Formula	Case	Method	Remark	Result
SiO$_2$ (amorphous, low density)	one CO2 molecule, passing through one cell's bottleneck ring (9 Si, 9 O), centered 2.81 Å from the nearest glass atom before insertion, nearest contact O···O = 2.72 Å	r²SCAN on r²SCAN+rVV10 geometries	not checked against measurements; the glass is a bond-switching model	overall permeation barrier along the optimal minimum-energy path (MEP) through the glass, referenced to the isolated gas species -0.01 eV; diffusion barrier (highest point on the lowest-barrier path through the glass, relative to the lowest-energy site) 0.22 eV
organosilica glass (SiCOH) with equimolar CH3 and Si (model composition Si$_{22}$C$_{22}$O$_{33}$H$_{66}$)	one Ar atom, at one supercell's bottleneck, with a closest Ar–H contact of 2.67 Å and its centre 1.81 Å from the nearest atom of the empty host	PBE0-D3(BJ) on r²SCAN+rVV10 geometries	not checked against measurements; the glass is a bond-switching model; the top is approximate, as no saddle converged	overall permeation barrier along the optimal minimum-energy path (MEP) through the glass, referenced to the isolated gas species 0.27 eV; diffusion barrier (highest point on the lowest-barrier path through the glass, relative to the lowest-energy site) 0.47 eV
FSG (SiOF) with 7 at.% F (modeled as Si$_{36}$F$_8$O$_{68}$)	one HCl molecule	r²SCAN on r²SCAN+rVV10 geometries	not checked against measurements; the glass is a bond-switching model	activation energy for permeation, from the gas phase to the top of the easiest path through the glass (median of 5 cells) 0.88 eV; median of E$_{TS}$ − E$_{min}$ for diffusion over 5 cells (TS: highest point of the easiest path through the glass, min: lowest-energy site) 1.04 eV
amorphous sp²-BN	one N2 molecule	r²SCAN+rVV10	not checked against measurements; the glass is a bond-switching model; for the intact gas, which may also react with the glass; may be too low, as a cell with no path isn't counted	activation energy for permeation, from the gas phase to the top of the easiest path through the glass (median of 3 cells) 1.60 eV; permeation activation energy E$_P$ including zero-point energy (highest point of the easiest path across the glass, gas-phase reference, 3-cell median) 1.66 eV; median of E$_{TS}$ − E$_{min}$ for diffusion over 3 cells (TS: highest point of the easiest path through the glass, min: lowest-energy site) 1.56 eV; ZPVE-corrected diffusion energy barrier (top of the easiest percolation path through the glass, lowest-energy site taken as zero, median over 3 cells) 1.58 eV
vitreous HfSiO$_4$	one He atom, single-cell bottleneck in a ring containing 3 hafnium, 4 silicon and 7 oxygen atoms, center-to-nearest-atom distance 1.92 Å in the pristine glass, closest approach 2.16 Å between He and O	r²SCAN on r²SCAN+rVV10 geometries	not checked against measurements; a learned potential made the glass	overall permeation barrier along the optimal minimum-energy path (MEP) through the glass, referenced to the isolated gas species 0.76 eV; diffusion barrier (highest point on the lowest-barrier path through the glass, relative to the lowest-energy site) 0.77 eV
amorphous SiO2 with one OH group to six Si (modelled as Si36O75H6)	one triplet O2 molecule, at one cell's bottleneck, centred 2.37 Å from the nearest atom of the undisturbed glass, closest contact O to O 2.64 Å	PBE0-D3(BJ) on r²SCAN+rVV10 geometries	not checked against measurements; the glass is a bond-switching model; the search can miss sites where the gas takes an electron or reacts	overall permeation barrier along the optimal minimum-energy path (MEP) through the glass, referenced to the isolated gas species 0.28 eV; diffusion barrier (highest point on the lowest-barrier path through the glass, relative to the lowest-energy site) 0.53 eV
vitreous Al$_2$SiO$_5$	one H2 molecule, single-cell bottleneck in a ring containing 5 aluminum, 1 silicon and 6 oxygen atoms, center-to-nearest-atom distance 1.75 Å in the pristine glass, closest approach 1.90 Å between H and O	PBE0-D3(BJ) on r²SCAN+rVV10 geometries	not checked against measurements; a learned potential made the glass	overall permeation barrier along the optimal minimum-energy path (MEP) through the glass, referenced to the isolated gas species 1.28 eV
vitreous InGaZnO$_4$	one He atom, single-cell bottleneck in a ring containing 3 gallium, 1 zinc and 4 oxygen atoms, center-to-nearest-atom distance 1.67 Å in the pristine glass, closest approach 2.05 Å between He and O	r²SCAN+rVV10	not checked against measurements; a learned potential made the glass	overall permeation barrier along the optimal minimum-energy path (MEP) through the glass, referenced to the isolated gas species 1.39 eV; diffusion barrier (highest point on the lowest-barrier path through the glass, relative to the lowest-energy site) 0.97 eV; ZPVE contribution to the permeation energy barrier 0.08 eV
vitreous HfAl$_2$O$_5$	one He atom, single-cell bottleneck in a ring containing 4 aluminum, 2 hafnium and 6 oxygen atoms, center-to-nearest-atom distance 1.83 Å in the pristine glass, closest approach 2.07 Å between He and O	r²SCAN+rVV10	not checked against measurements; a learned potential made the glass	overall permeation barrier along the optimal minimum-energy path (MEP) through the glass, referenced to the isolated gas species 1.22 eV; diffusion barrier (highest point on the lowest-barrier path through the glass, relative to the lowest-energy site) 1.08 eV; ZPVE contribution to the permeation energy barrier 0.08 eV
a-Si:H with C_H = 10 at.% (simulation cell: H$_{12}$Si$_{108}$)	one N2 molecule, bottleneck in one amorphous cell, ringed by 11 Si atoms, centred 1.91 Å from the closest atom of the unperturbed matrix, shortest contact d(N–H) = 2.22 Å	rev-vdW-DF2 on r²SCAN+rVV10 geometries	not checked against measurements; a learned potential made the glass; bonds of the glass change; for the intact gas, which may also react with the glass; the gas is partly an ion, which semilocal DFT favours	overall permeation barrier along the optimal minimum-energy path (MEP) through the glass, referenced to the isolated gas species 3.34 eV; diffusion barrier (highest point on the lowest-barrier path through the glass, relative to the lowest-energy site) 3.61 eV
vitreous Si$_4$O$_5$N$_2$	one H2 molecule	r²SCAN+rVV10	not checked against measurements; a learned potential made the glass; in some cells the top is approximate, as no saddle converged	activation energy for permeation, from the gas phase to the top of the easiest path through the glass (median of 5 cells) 0.58 eV; permeation activation energy E$_P$ including zero-point energy (highest point of the easiest path across the glass, gas-phase reference, 5-cell median) 0.73 eV; median of E$_{TS}$ − E$_{min}$ for diffusion over 5 cells (TS: highest point of the easiest path through the glass, min: lowest-energy site) 0.72 eV; ZPVE-corrected diffusion energy barrier (top of the easiest percolation path through the glass, lowest-energy site taken as zero, median over 5 cells) 0.80 eV
OSG network (SiCOH) of composition Si$_{32}$C$_{16}$O$_{48}$H$_{32}$ whose bridging units are 25% CH$_2$	one CH4 molecule, one simulation cell's bottleneck, Si10C3O7 ring, centered 1.65 Å from the closest atom of the pristine glass, closest contact H···H = 1.86 Å	rev-vdW-DF2 on r²SCAN+rVV10 geometries	not checked against measurements; the glass is a bond-switching model	overall permeation barrier along the optimal minimum-energy path (MEP) through the glass, referenced to the isolated gas species 1.46 eV; diffusion barrier (highest point on the lowest-barrier path through the glass, relative to the lowest-energy site) 1.79 eV
hydrogen-free silicon oxycarbide glass with 9 atomic percent carbon (simulated as Si$_{42}$C$_{10}$O$_{64}$)	one CO2 molecule, at the diffusion bottleneck of one model cell, within a ring of 6 silicon, 2 carbon and 4 oxygen atoms, centred 1.61 Å from the nearest atom of the undistorted glass, with a closest contact of 2.32 Å between O and O	PBE0-D3(BJ) on r²SCAN+rVV10 geometries	not checked against measurements; the glass is a bond-switching model; for the intact gas, which may also react with the glass	overall permeation barrier along the optimal minimum-energy path (MEP) through the glass, referenced to the isolated gas species 3.08 eV; diffusion barrier (highest point on the lowest-barrier path through the glass, relative to the lowest-energy site) 3.59 eV
hydrogenated amorphous silicon carbon nitride (SiCN:H) with 21 at.% H (model composition Si$_{46}$N$_{32}$C$_{26}$H$_{28}$)	one Kr atom, in the ring of 9 Si, 4 C and 5 N atoms forming one cell's bottleneck, centered 1.28 Å from the closest atom of the undeformed glass, with a closest contact of 2.17 Å between Kr and H	r²SCAN on r²SCAN+rVV10 geometries	not checked against measurements; the glass is a bond-switching model	overall permeation barrier along the optimal minimum-energy path (MEP) through the glass, referenced to the isolated gas species 3.79 eV; diffusion barrier (highest point on the lowest-barrier path through the glass, relative to the lowest-energy site) 3.09 eV
vitreous Al$_2$O$_3$	one H2 molecule, at the migration bottleneck of one glass model, inside a ring with 4 Al and 4 O members, centred 1.88 Å from the nearest atom before gas insertion, tightest contact 1.99 Å from guest H to host O	PBE0-D3(BJ) on r²SCAN+rVV10 geometries	not checked against measurements; a learned potential made the glass	overall permeation barrier along the optimal minimum-energy path (MEP) through the glass, referenced to the isolated gas species 1.92 eV; diffusion barrier (highest point on the lowest-barrier path through the glass, relative to the lowest-energy site) 1.79 eV
vitreous AlN	one Ne atom, bottleneck site of one supercell, within a ring formed by 4 Al and 4 N atoms, centred 1.66 Å from the closest atom of the undistorted network, shortest contact Ne···Al = 2.02 Å	rev-vdW-DF2 on r²SCAN+rVV10 geometries	not checked against measurements; a learned potential made the glass; bonds of the glass change	overall permeation barrier along the optimal minimum-energy path (MEP) through the glass, referenced to the isolated gas species 4.24 eV; diffusion barrier (highest point on the lowest-barrier path through the glass, relative to the lowest-energy site) 3.50 eV